A substitutional K atom in diamond (carbon) (+1 charge state with 2 unpaired e⁻) was studied in DFT (PBEsol) (remark: from a small supercell, whose images affect the defect strongly; rough, as it relaxed to another structure than r2SCAN's; that move may be an artifact of one k-point; rough, as its distortion may be an artifact of one k-point), where its on-site spring constant k_min of potassium in the most compliant direction equals 16.0 eV/Å², its middle eigenvalue of the on-site force-constant matrix of K equals 20.8 eV/Å² and its on-site force constant of K along the stiffest direction equals 39.6 eV/Å².